Computed values

Task: estimate the PET-MAD-S 1.6 (machine-learned potential) result for YGe₃ (space group Cmcm).
Answer: E_form -0.5 eV per atom

Q: What does LDA give for Ti₂Te (space group P6₃/mmc)?
A: The mean atomic volume is 19 Å3/atom.

Task: estimate the PET-OMat-S (machine-learned potential) result for Mn2Co2Al7 (space group C2/m).
Answer: E_form -0.3 eV per atom

Task: estimate the PET-MAD-S 1.6 (machine-learned potential) result for Hf4ZrN4 (space group I4/m).
Answer: lowest optical-branch frequency at the BZ center (negative for an imaginary mode) 122.5 cm⁻¹